Simulation summary

We ran PBEsol on a (101) slab of tetragonal Gd2O2Te in I4/mmm (t_film = 3.7 Å) and found that its total magnetic moment per atom is 2.80 μB/atom.

We ran r2SCAN on a (010) slab of monoclinic Ru3Pt2Ni in Cm (t_film = 6.8 Å) and found that its total magnetic moment per atom is 0.51 μB/atom.

We ran r2SCAN+rVV10 on monoclinic LiFeSn2O6 in C2/c (remark: not the ground state) and found that its total magnetic moment per atom is 0.50 μB/atom.

We ran PBEsol on Zr3Cr2N5 in C2/m and found that its total magnetic moment per atom is 0.38 μB/atom.

We ran WC on a (100) slab of tetragonal Hf2TiCrN4 in I-4m2 (t_film = 8.8 Å) and found that its total magnetic moment per atom is 0.39 μB/atom.

We ran HISS on a (11-20) slab of rhombohedral MgCo4Ga3 in R-3m (t_film = 4.0 Å) and found that its total magnetic moment per atom is 0.98 μB/atom.

We ran HSE06 on a (110) slab of tetragonal MgSc2Fe in P4/mmm (t_film = 4.4 Å) and found that its total magnetic moment per atom is 0.31 μB/atom.

When a (100) slab of orthorhombic CrAsTe in Pca21 (t_film = 6.3 Å) is calculated with LDA, the total magnetic moment per atom is 1.00 μB/atom.

When a (0001) slab of rhombohedral Fe3Ni in R-3m (t_film = 5.7 Å) is calculated with PBEsol+SOC, the total magnetic moment per atom is 2.25 μB/atom.

We ran PBEsol on monoclinic Sm3SbO3 in C2/m and found that its total magnetic moment per atom is 2.24 μB/atom.

When PtCo2Rh3Al6 in Cmmm is calculated with r2SCAN, the total magnetic moment per atom is 0.13 μB/atom.

When a (110) film of TiAuZn2 (about 9 Å thick, with Ag for the outermost Zn) is calculated with vdW-DF2, the total magnetic moment per atom is 0.10 μB/atom.